Computed values

According to PBE, neutral Si on the Hf site (SiHf) (site 2 of 2) in ordered HfGe0.5Si0.5O4 (I-4, No. 82) (24-atom supercell, elemental reference states) has a defect formation enthalpy ΔHf of 6.8 eV.
According to r²SCAN, a neutral Ga vacancy (site 7 of 7) in InGa7As8 (P1) (32-atom cell, from the pure elements) (remark: doubtful: it includes the strain energy of another functional's geometry) has a defect formation enthalpy ΔHf of 3.5 eV.
At the PBEsol level, a neutral missing Zr atom (VZr) (4-fold site) in ordered Hf0.25Zr0.5Ti0.25O2 (I-4, No. 82) (24-atom supercell, elemental reference states) shows a defect formation enthalpy ΔHf of 15.0 eV.
According to r²SCAN, a neutral missing Si atom (VSi) (site 2 of 6) in SnGeSi10 (Cm, No. 8) (36-atom supercell, elemental reference states) (remark: doubtful) has a defect formation enthalpy ΔHf of 2.5 eV.
According to MACE-MPA-0 (machine-learned potential), a neutral missing Hf atom (VHf) in HfTa2C3 (P-3m1, No. 164) (24-atom supercell, elemental reference states) has a defect formation enthalpy ΔHf of 5.9 eV.
According to r²SCAN, a neutral In vacancy (next to 3 As and 1 P) in In3P2As (P3m1) (24-atom cell, from the pure elements) (remark: doubtful: it includes the strain energy of another functional's geometry) has a defect formation enthalpy ΔHf of 3.4 eV.
At the PBEsol level, a neutral missing Si atom (VSi) (site 3 of 7) in ordered TaWGe0.5Si3.5 (Cm, No. 8) (36-atom supercell, elemental reference states) shows a defect formation enthalpy ΔHf of 2.9 eV.
At the PET-OMat-S+D3(BJ) (machine-learned potential) level, the neutral Al self-interstitial (Al_i) in SbAlSe3 (P3m1, No. 156) (35-atom supercell, elemental reference states) shows a defect formation enthalpy ΔHf of -0.2 eV.
According to MACE-MPA-0 (machine-learned potential), neutral Sc on the Nb site (ScNb) in ScNbC2 (R-3m, No. 166) (28-atom supercell, elemental reference states) has a defect formation enthalpy ΔHf of 0.8 eV.
At the PBEsol level, a neutral missing Sb atom (VSb) (next to 4 Ni and 8 Pt) in Pt3Ni3Sb2 (P-4m2, No. 115) (32-atom supercell, elemental reference states) shows a defect formation enthalpy ΔHf of 0.6 eV.
According to rSCAN, a neutral missing Al atom (VAl) in Fe2AlB2 (Cmmm, No. 65) (25-atom supercell, elemental reference states) (remark: doubtful: it includes the strain energy of another functional's geometry) has a defect formation enthalpy ΔHf of 3.0 eV.
According to PET-OMat-S (machine-learned potential), a neutral In-on-Cu antisite (site 2 of 2) in Cu3In2GaSe6 (P-4m2) (24-atom cell, from the pure elements) has a defect formation enthalpy ΔHf of 1.1 eV.